[DFT (r2SCAN)] KYHf3CN4 in No. 186: total magnetic moment per atom = 0.0 μ_B/atom
[r2SCAN+U] Ti2RuO6 in No. 136: total magnetic moment per atom = 0.0 μ_B/atom
[hybrid DFT (HSE06)] ordered Ge0.5Si0.5 in No. 164: total magnetic moment per atom = 0.0 μ_B/atom
[DFT (r2SCAN)] TlPbTa3TeO10F2 in P212121: total magnetic moment per atom = 0.0 μ_B/atom
[r2SCAN+rVV10] Ca4Al2Ge2O10(O2) in P1: total magnetic moment per atom = 0.0 μ_B/atom
[DFT (r2SCAN)] KInSnP2 in No. 160: total magnetic moment per atom = 0.0 μ_B/atom
[DFT (r2SCAN)] NiAs-type NbS in No. 194: total magnetic moment per atom = 0.0 μ_B/atom
[HSE06+D3] Bi2GeS4 in R-3m: total magnetic moment per atom = 0.0 μ_B/atom
[r2SCAN+U] FeRh15O24 in No. 7: total magnetic moment per atom = 0.0 μ_B/atom
[DFT (r2SCAN)] Ti2GaB2 in No. 187: total magnetic moment per atom = 0.0 μ_B/atom
[r2SCAN+rVV10] MgZn2As2 in No. 142: total magnetic moment per atom = 0.0 μ_B/atom
[DFT (r2SCAN)] PaAuGe in No. 62: total magnetic moment per atom = 0.0 μ_B/atom
[r2SCAN+rVV10] HfTe2O8 in No. 4: total magnetic moment per atom = 0.0 μ_B/atom
[rev-vdW-DF2] GeSiBr in No. 194: total magnetic moment per atom = 0.0 μ_B/atom
[DFT (r2SCAN)] Li4Pt in No. 87: total magnetic moment per atom = 0.0 μ_B/atom
[DFT (r2SCAN)] Sc8ZrN6 in R-3: total magnetic moment per atom = 0.0 μ_B/atom
[DFT (r2SCAN)] Sc8Co7Rh in No. 221: total magnetic moment per atom = 0.0 μ_B/atom
[DFT (r2SCAN)] Ba3Ir2O9 in No. 160 (remark: the magnetic order is undecided): total magnetic moment per atom = 0.0 μ_B/atom
[r2SCAN+rVV10] BiTe2S in No. 63: total magnetic moment per atom = 0.0 μ_B/atom
[DFT (r2SCAN)] Gd4MgRu in No. 216: total magnetic moment per atom = 5.2 μ_B/atom
[r2SCAN+rVV10] SbO2 in Pbcn: total magnetic moment per atom = 0.0 μ_B/atom
[DFT (r2SCAN)] Pd5Te4 in No. 25: total magnetic moment per atom = 0.0 μ_B/atom
[DFT (r2SCAN)] Zr6PtPb2 in No. 189: total magnetic moment per atom = 0.0 μ_B/atom
[r2SCAN+rVV10] Gd2FeIrB4 in No. 11 (remark: the magnetic order is undecided): total magnetic moment per atom = 1.6 μ_B/atom
[r2SCAN+U] Ni4Ta2O9 in No. 165: total magnetic moment per atom = 0.0 μ_B/atom
[r2SCAN+rVV10] In4As3Te in No. 121: total magnetic moment per atom = 0.0 μ_B/atom
[DFT (r2SCAN)] CsRb2Ag2GaSeS3 in No. 14: total magnetic moment per atom = 0.0 μ_B/atom
[DFT (r2SCAN)] Nb5C4N in No. 156: total magnetic moment per atom = 0.0 μ_B/atom
[DFT (r2SCAN)] Co21Ge2B6 in No. 225: total magnetic moment per atom = 0.9 μ_B/atom [measured: saturation moment per atom 0.406 μB (tau (Cr23C6 type), per Co atom, extrapolated to 0 K and infinite field)]
[DFT (r2SCAN)] Zr3AlSi2N in Fd-3m: total magnetic moment per atom = 0.0 μ_B/atom
[DFT (r2SCAN)] Cd2TaN3 in No. 36: total magnetic moment per atom = 0.0 μ_B/atom
[DFT (r2SCAN)] La3CrS6 in No. 58 (remark: the magnetic order is undecided): total magnetic moment per atom = 0.3 μ_B/atom